{"compound": "GaAl3In2N6", "space_group": "P3m1", "system": "Cd substituting for Ga, 1 in 4", "method": "PBE", "remark": "doubtful", "net spin moment of the cell [μB]": 0.250, "largest spin moment on one atom [μB]": 0.051}
{"compound": "Ge3N4", "space_group": "I-43d", "system": "Bi substituting for Ge, 1 in 12", "method": "PBE", "remark": "doubtful: the moment doesn't fit the electron count, so bands are partly filled on this k-mesh", "net spin moment of the cell [μB]": 0.777, "largest spin moment on one atom [μB]": 0.110}
{"compound": "Al8As7Sb", "space_group": "C2, No. 5", "system": "neutral aluminum-on-arsenic antisite defect (Al_{As}) (site 1 of 4), 32-atom host supercell", "method": "PBEsol", "remark": "doubtful", "net spin moment of the cell [μB]": 0.355, "largest spin moment on one atom [μB]": 0.039}
{"compound": "WMoS4", "space_group": "P-6m2", "system": "Sb substituting for Mo, under +2.25% of biaxial strain in the (0001) plane, 25% Sb", "method": "HSE06", "remark": "doubtful", "net spin moment of the cell [μB]": 0.500, "largest spin moment on one atom [μB]": 0.119}
{"compound": "Ge3Si3N8", "space_group": "Pm, No. 6", "system": "gallium at the silicon position (Ga_{Si}) (site 2 of 3), 1 out of 6", "method": "LDA", "remark": "doubtful", "net spin moment of the cell [μB]": 0.306, "largest spin moment on one atom [μB]": 0.116}
{"compound": "ZrSnS2Se2", "space_group": "P3m1", "system": "N substituting for S (next to 3 Sn), 1 in 8", "method": "PBE+D3(BJ)", "remark": "doubtful: the moment doesn't fit the electron count, so bands are partly filled on this k-mesh", "net spin moment of the cell [μB]": 0.554, "largest spin moment on one atom [μB]": 0.123}
{"compound": "PbSb2Te4", "system": "indium at the lead position (In_{Pb}) in a sheet, 1 out of 4", "method": "PBEsol", "remark": "doubtful", "net spin moment of the cell [μB]": 0.373, "largest spin moment on one atom [μB]": 0.040}
{"compound": "In3AlO6", "space_group": "R3, No. 146", "system": "neutral indium vacancy (V_{In}) (site 1 of 3), 40-atom host supercell", "method": "PBE", "net spin moment of the cell [μB]": 3, "largest spin moment on one atom [μB]": 0.446}
{"compound": "InGa2P3", "space_group": "I-4m2, No. 119", "system": "lead at the indium position (Pb_{In}), 1 out of 5", "method": "PBEsol", "remark": "doubtful: the moment doesn't fit the electron count, so bands are partly filled on this k-mesh", "net spin moment of the cell [μB]": 0.630, "largest spin moment on one atom [μB]": 0.060}
{"compound": "Al6As2PSb3", "space_group": "P31m, No. 157", "system": "neutral arsenic vacancy (V_{As}), 36-atom host supercell", "method": "LAK", "remark": "doubtful", "net spin moment of the cell [μB]": 0.250, "largest spin moment on one atom [μB]": 0.016}
{"compound": "MgCd2ZnO4", "space_group": "P3m1, No. 156", "system": "copper at the cadmium position (Cu_{Cd}) (site 1 of 2), 1 out of 8", "method": "PBE", "remark": "doubtful: the moment doesn't fit the electron count, so bands are partly filled on this k-mesh", "net spin moment of the cell [μB]": 1.11, "largest spin moment on one atom [μB]": 0.616}
{"compound": "Cd2HgSeTe2", "space_group": "P3m1", "system": "Mn substituting for Cd (next to 1 Se and 3 Te), 1 in 8", "method": "LDA", "remark": "doubtful: the moment doesn't fit the electron count, so bands are partly filled on this k-mesh", "net spin moment of the cell [μB]": 4.889, "largest spin moment on one atom [μB]": 4.610}
{"compound": "SnGe3O8", "space_group": "Immm, No. 71", "system": "neutral germanium vacancy (V_{Ge}) (site 2 of 2), 36-atom host supercell", "method": "PBE", "net spin moment of the cell [μB]": 3.917, "largest spin moment on one atom [μB]": 0.475}
{"compound": "In2Ga5As7", "space_group": "P1, No. 1", "system": "neutral arsenic-on-gallium antisite defect (As_{Ga}) (site 3 of 5), 28-atom host supercell", "method": "r²SCAN", "remark": "doubtful", "net spin moment of the cell [μB]": 0.072}
{"compound": "TiGeO4", "space_group": "C2/c, No. 15", "system": "vanadium at the titanium position, 1 out of 4", "method": "r²SCAN", "net spin moment of the cell [μB]": 1, "largest spin moment on one atom [μB]": 1.032}
{"compound": "tetragonal WO3", "space_group": "P4/ncc", "system": "neutral O vacancy (next to 2 W), 32-atom cell", "method": "r²SCAN+rVV10", "remark": "doubtful", "net spin moment of the cell [μB]": 0.444, "largest spin moment on one atom [μB]": 0.040}
{"compound": "Ta3VO10", "space_group": "Pm", "system": "N substituting for O (site 6 of 10), 5% N", "method": "WC", "net spin moment of the cell [μB]": 1, "largest spin moment on one atom [μB]": 0.781}
{"compound": "InGa3TeSe3", "space_group": "P3m1, No. 156", "system": "phosphorus at the selenium position (P_{Se}) (site 2 of 3), 1 out of 12", "method": "LDA", "remark": "doubtful: the moment doesn't fit the electron count, so bands are partly filled on this k-mesh", "net spin moment of the cell [μB]": 0.534, "largest spin moment on one atom [μB]": 0.038}
{"compound": "FeOCl-type titanium nitride bromide", "system": "neutral hydrogen in an interstitial position (H_{i}), 24-atom host supercell", "method": "PBE+D3(BJ)", "remark": "doubtful", "net spin moment of the cell [μB]": 0.000, "largest spin moment on one atom [μB]": 0.000}
{"compound": "Ga4AlP3As2", "space_group": "Cm, No. 8", "system": "neutral phosphorus vacancy (V_{P}) (next to 2 Al and 2 Ga), 30-atom host supercell", "method": "r²SCAN", "remark": "doubtful: the moment doesn't fit the electron count, so bands are partly filled on this k-mesh", "net spin moment of the cell [μB]": 0.756, "largest spin moment on one atom [μB]": 0.087}
{"compound": "Na4Br3Cl", "space_group": "Pm-3m, No. 221", "system": "tellurium at the bromine position (Te_{Br}), 16.7% Te-doped", "method": "r²SCAN+rVV10", "net spin moment of the cell [μB]": 1, "largest spin moment on one atom [μB]": 0.441}
{"compound": "β-trisilicon tetranitride", "space_group": "P63/m, No. 176", "system": "carbon at the nitrogen position (C_{N}) (site 2 of 2), 1 out of 24", "method": "PBEsol+D3(BJ)", "net spin moment of the cell [μB]": 0.999, "largest spin moment on one atom [μB]": 0.350}
{"compound": "aluminium thiophosphate", "space_group": "I222, No. 23", "system": "iodine at the sulfur position (I_{S}), 25% I-doped", "method": "rev-vdW-DF2", "remark": "doubtful", "net spin moment of the cell [μB]": 0.159, "largest spin moment on one atom [μB]": 0.031}
{"compound": "Rb3AuO2", "space_group": "R-3c, No. 167", "system": "cadmium at the gold position (Cd_{Au}), 1 out of 4", "method": "PBE+D3(BJ)", "remark": "doubtful: the moment doesn't fit the electron count, so bands are partly filled on this k-mesh", "net spin moment of the cell [μB]": 0.556, "largest spin moment on one atom [μB]": 0.143}